Calculated properties

According to LDA on r²SCAN+rVV10 geometries, an M-phase (P21/c) HfO₂ (111) film with 6 layers of metal ions and vacuum on both sides (2 substitutional Gd (surface-layer Hf site) and 1 V_O per 49 Å² supercell, clean slab) (remark: the same calculation in r2SCAN+rVV10 missed its lab check) has a dopant segregation energy relative to the middle of the slab (negative = favorable) of -1.077 eV per Gd.